{"formula": "calcite-type InBO₃", "sg": "#167", "case": "temperature: 300, bands: hse06, carriers: holes, doping: 19", "xc": "AMSET (r²SCAN's bands fitted to HSE06's, with spin-orbit coupling)", "relative contribution of polar optical phonons to hole scattering in the pure crystal at room temperature [%]": 94, "polar optical phonon scattering rate of holes in the pure crystal at room temperature [per ps]": 213.8, "AMSET electrical conductivity at room temperature for a hole concentration of 10¹⁹ cm⁻³ [S/cm]": 8, "AMSET-predicted Seebeck coefficient α at n_h = 10¹⁹ cm⁻³ and T = 300 K [uV/K]": 475}
{"formula": "BeTe", "sg": "#129", "case": "temperature: 300, bands: hse06, carriers: holes, doping: 19", "xc": "AMSET (r²SCAN's bands fitted to HSE06's, with spin-orbit coupling)", "relative contribution of polar optical phonons to hole scattering in the pure crystal at room temperature [%]": 77, "polar optical phonon scattering rate of holes in the pure crystal at room temperature [per ps]": 14.7, "AMSET-predicted Seebeck coefficient α at n_h = 10¹⁹ cm⁻³ and T = 300 K [uV/K]": 168}
{"formula": "ordered Na₀.₅Li₀.₅CoS₂", "sg": "#164", "case": "temperature: 300, bands: hse06, carriers: holes, doping: 19", "xc": "AMSET without the carriers' screening of phonons (r²SCAN's bands fitted to HSE06's, with spin-orbit coupling)", "relative contribution of polar optical phonons to hole scattering in the pure crystal at room temperature [%]": 80, "polar optical phonon scattering rate of holes in the pure crystal at room temperature [per ps]": 20.2, "AMSET-predicted Seebeck coefficient α at n_h = 10¹⁹ cm⁻³ and T = 300 K [uV/K]": 350}
{"formula": "Ge₂BiP₃", "sg": "#62", "case": "temperature: 300, bands: hse06, carriers: holes, doping: 19", "xc": "AMSET without the carriers' screening of phonons (r²SCAN's bands fitted to HSE06's, with spin-orbit coupling)", "relative contribution of polar optical phonons to hole scattering in the pure crystal at room temperature [%]": 84, "polar optical phonon scattering rate of holes in the pure crystal at room temperature [per ps]": 16.9, "AMSET-predicted Seebeck coefficient α at n_h = 10¹⁹ cm⁻³ and T = 300 K [uV/K]": 336}
{"formula": "ZnGa₂P₄", "sg": "#4", "case": "temperature: 300, carriers: holes, doping: 19", "xc": "DFT (r2SCAN)", "relative contribution of polar optical phonons to hole scattering in the pure crystal at room temperature [%]": 86, "polar optical phonon scattering rate of holes in the pure crystal at room temperature [per ps]": 19.3, "deformation potential constant for holes [eV]": 2.0, "high-frequency dielectric constant used as input to AMSET": 9.4, "zero-frequency dielectric constant ε(0) given to AMSET": 11.2, "effective polar optical phonon energy [meV]": 38}
{"formula": "TeO3", "sg": "R-3c", "case": "temperature: 300, bands: hse06, carriers: holes, doping: 19", "xc": "AMSET (r²SCAN's bands fitted to HSE06's, with spin-orbit coupling)", "relative contribution of polar optical phonons to hole scattering in the pure crystal at room temperature [%]": 89, "polar optical phonon scattering rate of holes in the pure crystal at room temperature [per ps]": 83.4, "AMSET electrical conductivity at room temperature for a hole concentration of 10¹⁹ cm⁻³ [S/cm]": 8, "AMSET-predicted Seebeck coefficient α at n_h = 10¹⁹ cm⁻³ and T = 300 K [uV/K]": 513}
{"formula": "cotunnite (PbCl₂)", "sg": "#62", "case": "temperature: 300, carriers: holes, doping: 19", "xc": "DFT (r2SCAN)", "relative contribution of polar optical phonons to hole scattering in the pure crystal at room temperature [%]": 98, "deformation potential constant for holes [eV]": 1.2, "high-frequency dielectric constant used as input to AMSET": 4.7}
{"formula": "NaInS₂", "sg": "#166", "case": "temperature: 300, bands: hse06, carriers: holes, doping: 19", "xc": "AMSET (r²SCAN's bands fitted to HSE06's, with spin-orbit coupling)", "relative contribution of polar optical phonons to hole scattering in the pure crystal at room temperature [%]": 87, "polar optical phonon scattering rate of holes in the pure crystal at room temperature [per ps]": 118.0, "AMSET-predicted Seebeck coefficient α at n_h = 10¹⁹ cm⁻³ and T = 300 K [uV/K]": 453}